DFT results

| Formula | Space group | Functional | Remark | Result |
|---|---|---|---|---|
| Ti5NbRh4 intermetallic | P4/mmm | r2SCAN | - | electric field gradient (EFG) V_zz at niobium nuclei 9.34 ×10²¹ V/m²; electric field gradient asymmetry η at the niobium nucleus 0.00; Nb quadrupolar coupling magnitude 72.3 MHz; maximum niobium nuclear quadrupole resonance (NQR) frequency 12.0 MHz |
| strontium rhodium silicide SrRh3Si2 | Imma | r2SCAN | metallic, and in good metals electrons carry most of the heat | bulk modulus divided by modulus of rigidity 1.83; speed of sound (longitudinal) 5.98 km/s; S-wave velocity V_S 3.36 km/s; mean sound speed 3.74 km/s; Debye temperature T_D 438 K; κ_L,min 1.1 W m-1 K-1 |
| zinc gallium aluminum selenide Zn3GaAlSe6 | R3 | GW (G₀W₀@r2SCAN) | - | calculated band gap 3.0 eV |
| Pr2O2BrCl | P4mm | r2SCAN | - | formation enthalpy -3.2 eV atom⁻¹ |
| strontium yttrium magnesium selenide Sr3Y3MgSe8 | R-3m | r2SCAN+rVV10 | - | electric field gradient (EFG) V_zz at magnesium nuclei 0.03 ×10²¹ V/m² |
| C6H11NO | C2/c | r2SCAN+rVV10 | - | N 2p orbital occupancy per atom 3.8; band center ε_2p − E_VBM of occupied N states -4.70 eV |
| Mg8PdIn2 intermetallic | I4/mmm | r2SCAN | - | Pd 4d orbital occupancy per atom 9.7; occupied Pd 4d band centre relative to E_F -3.49 eV; In 5s orbital occupancy per atom 1.7; occupied In 5s band centre relative to E_F -5.76 eV; In 5p orbital occupancy per atom 3.8; occupied In 5p band centre relative to E_F -2.46 eV |
| AgNi(SO4)F | P-1 | r2SCAN+U | - | calculated band gap 3.4 eV |